In the lab, unstrained Ca2Ta2O7 (pyrochlore, Fd-3m) shows a = 10.42 Å. We ran PBEsol on Ca2Ta2O7 in Fd-3m ((111) biaxial strain, ε = -0.75%) and found that its a-axis lattice constant is 10.39 Å, its mass density is 6.571 g cm⁻³, its average nearest-neighbor distance is 2.044 Å, its minimum first-shell coordination distance d_min of O is 1.964 Å, its longest O–X distance (X = first-shell neighbor) is 2.257 Å and its strain perpendicular to the (111) plane is 0.407 %.